According to r²SCAN, an In atom (bonded to 5 O; 3.94 Å from the defect) at an O vacancy (charge +2; the missing O was bonded to 4 In; nearest metals In at 1.8 Å, In at 2.4 Å, In at 2.9 Å, In at 3.0 Å and Zn at 3.2 Å) in amorphous InZnO_x (In/Zn = 5/1) (remark: not checked against measurements; a learned potential made the glass; without the cell's charged background, about 0.2 eV higher per unit of positive charge; with the core hole its sign may differ) has an initial-state In 1s core-level binding energy shift relative to the In average in the defect-free film of 0.11 eV and an In 1s BE shift (initial state only, same atom, defective minus pristine) of 0.30 eV.